Simulation summary

## monoclinic As2Se3 [P21/c], interstitial Ag
DD-RSH-CAM results
remark: a lower state may be missing; this method missed its lab check
q_max (stable charge states): 1 e
lower limit of the stable charge states: -1 e

## Al₂SbAs [P4̄m2, No. 115], cadmium incorporated on the aluminum sublattice, ordered phase of the alloy
r2SCAN+rVV10 with HSE06 band edges results
remark: a further charge may be stable; this method missed its lab check
q_max (stable charge states): 0.00 e
lower limit of the stable charge states: -1 e

## 2H-molybdenum diselenide, interstitial silver atom
r2SCAN+rVV10 with HSE06 band edges results
remark: a lower state may be missing
q_max (stable charge states): 1 e
lower limit of the stable charge states: 0.00 e

## InAlP2 [P-4m2], Cl on P's site
HSE06 results
remark: a further charge may be stable
q_max (stable charge states): 2 e
lower limit of the stable charge states: 0.00 e

## luzonite-type Ga₃AlAs₄, zinc incorporated on the gallium sublattice, ordered phase of the alloy
r2SCAN with HSE06 band edges results
remark: this method missed its lab check
q_max (stable charge states): 0.00 e
lower limit of the stable charge states: -1 e

## InAl₃As₄ [P4̄3m, No. 215], niobium incorporated on the aluminum sublattice, ordered phase of the alloy
HSE06 results
remark: a charge may not be stable
q_max (stable charge states): 2 e

## Zn₄SeS₃ [P4̄3m, No. 215], bromine incorporated on the sulfur sublattice, ordered phase of the alloy
HSE06 results
remark: this method missed its lab check
q_max (stable charge states): 1 e
lower limit of the stable charge states: 0.00 e

## Dy₂O₃ (dysprosium oxide) [Ia3̄, No. 206], interstitial cobalt atom
r2SCAN with HSE06 band edges results
remark: a lower state may be missing; a charge may not be stable; the carriers may be the host's own; a further charge may be stable
q_max (stable charge states): 4 e

## orthorhombic antimony trisulfide, scandium incorporated on the antimony sublattice, Wyckoff position 4c, coordinated by 5 S at an average distance of 2.70 Å
r2SCAN+rVV10 with HSE06 band edges results
remark: a further charge may be stable
q_max (stable charge states): 2 e
lower limit of the stable charge states: -2 e

## GaAl₃P₄ [P4̄3m, No. 215], strontium incorporated on the aluminum sublattice, ordered phase of the alloy
r2SCAN with HSE06 band edges results
remark: this method missed its lab check
q_max (stable charge states): 1 e
lower limit of the stable charge states: -1 e

## rhombohedral YOF [R-3m], Pb on Y's site
HSE06 results
remark: a further charge may be stable; this method missed its lab check
q_max (stable charge states): 1 e
lower limit of the stable charge states: -1 e

## BiSbTe₃ [P2/m, No. 10], interstitial ruthenium atom, ordered phase of the alloy
r2SCAN+rVV10 with HSE06 band edges results
remark: a lower state may be missing; this method missed its lab check
q_max (stable charge states): 2 e

## GaAlSb₂ [P4̄m2, No. 115], interstitial fluorine atom, ordered phase of the alloy
r2SCAN+rVV10 with HSE06 band edges results
remark: a charge may not be stable; a lower state may be missing; a further charge may be stable
q_max (stable charge states): 1 e
lower limit of the stable charge states: -1 e

## cubic La2O3 [Ia-3], interstitial Ar
DD-RSH-CAM results
remark: the carriers may be the host's own; a lower state may be missing; a charge may not be stable; the guest may have taken a host atom's site; this method missed its lab check
q_max (stable charge states): 2 e

## rutile germanium dioxide [P4₂/mnm, No. 136], interstitial potassium atom
DD-RSH-CAM results
remark: a lower state may be missing; this method missed its lab check
q_max (stable charge states): 1 e
lower limit of the stable charge states: 0.00 e

## tetragonal barium titanate, niobium incorporated on the barium sublattice
HSE06 results
remark: the perfect host is probably unstable at 0 K; a further charge may be stable
q_max (stable charge states): 3 e
lower limit of the stable charge states: 0.00 e

## zinc-blende gallium antimonide [F4̄3m, No. 216], calcium incorporated on the gallium sublattice
HSE06 results
remark: not checked against measurements
q_max (stable charge states): 0.00 e
lower limit of the stable charge states: -1 e

## rock-salt PbSe [Fm-3m], Al on Pb's site
r2SCAN+rVV10 with HSE06 band edges results
remark: this method missed its lab check
q_max (stable charge states): 1 e
lower limit of the stable charge states: 0.00 e

## Zn2SnO4 [P4122], Se on O's site, on the 8d site with 3 Zn + 1 Sn neighbours at a mean 2.04 Å
HSE06 results
remark: a further charge may be stable
q_max (stable charge states): 4 e
lower limit of the stable charge states: 0.00 e

## HfZrO₄ (HZO) [Cmmm, No. 65], rhodium incorporated on the hafnium sublattice
DD-RSH-CAM results
remark: a further charge may be stable
q_max (stable charge states): 3 e
lower limit of the stable charge states: -5 e

## YAG (Y3Al5O12) [Ia-3d], Cu on Al's site, on the 16a site with 6 O neighbours at a mean 1.92 Å
r2SCAN with HSE06 band edges results
remark: the carriers may be the host's own; a charge may not be stable; this method missed its lab check
q_max (stable charge states): 2 e

## Ga₃AlP₄ [P4̄3m, No. 215], selenium incorporated on the phosphorus sublattice, ordered phase of the alloy
HSE06 results
remark: a further charge may be stable; this method missed its lab check
q_max (stable charge states): 1 e
lower limit of the stable charge states: 0.00 e

## MgAl2O4 spinel [Fd-3m], interstitial Li
r2SCAN with HSE06 band edges results
remark: a lower state may be missing
q_max (stable charge states): 1 e
lower limit of the stable charge states: 0.00 e

## Ga₇AlAs₈ [F4̄3m, No. 216], iron incorporated on the aluminum sublattice, ordered phase of the alloy
DD-RSH-CAM results
remark: this method missed its lab check
q_max (stable charge states): 0.00 e
lower limit of the stable charge states: -1 e